First-principles data

Within PBEsol, Li₈ZnCdN₄ (space group P2/m) is found to have a hole mass (harmonic mean over directions) of 1.177 m_e, a shear modulus (Hill average) of 43.97 GPa, a Young's modulus (Hill average) of 108.4 GPa, a highest zone-centre vibration of the computed cell of 680.0 cm⁻¹, a median energy of the optical transitions of 4.154 eV and an energy of mixing from Li4ZnN2 and Li4CdN2 in the R-3m structure of 7.204 meV/atom.
Zr₄Zn₂ON (space group Amm2) was studied in MACE-MPA-0 (machine-learned potential), where its energy of formation equals -1.2 eV/atom.
The (100) face of KNOF₂ (space group Pnma) (3.4 Å thick layer) was studied in r²SCAN, where its surface energy equals 0.2 J/m2.
Within r²SCAN, Ta substituting for Zn in ilmenite-type ZnSiO3 (space group R-3) (1 in 8) (remark: doubtful) is found to have a largest spin moment on one atom of 1.261 μB.
The (100) face of LaCoBN (space group P4/nmm) (12.9 Å thick layer) was studied in HSE06 (remark: doubtful: it includes the strain energy of another functional's geometry), where its surface energy equals 1.9 J/m2.
A 2D form of CoTeBr (space group C2/m) (2 layers thick) was studied in rVV10, where its electron affinity equals 4.7 eV.
A neutral selenium-on-tantalum antisite (Se_Ta) in Hf₂TaS₄Se₂ (space group P3m1) (36-atom supercell, referenced to the pure elements) was studied in optB88-vdW (remark: doubtful: it includes the strain energy of another functional's geometry), where its defect formation energy equals 3.5 eV.
A (001)-oriented film of Fe₂Pd₈Au (around 12 Å in thickness, indices relative to the ordered structure's axes, outermost Pd exchanged for Ni) was studied in r²SCAN, where its work function equals 4.3 eV.